Calculated properties

In3NP2 (space group Cmc21), (110) slab, 3.8-Å-thick slab / N12 / theoretical bandgap 2.0 eV
CoAl6 (space group Fmmm) / DFT (PBEsol) / theoretical bandgap 0.0 eV
Mg4ZnSn3 (space group P4/mmm), (110) slab, 4.5-Å-thick slab / hybrid DFT (HSE06) / theoretical bandgap 0.0 eV
La4Sc4Ge4CN (space group Cmmm) / DFT (PBEsol) / theoretical bandgap 0.0 eV